According to r²SCAN, CoPt3 (Pm-3m) has an E_f of -0.07 eV per atom.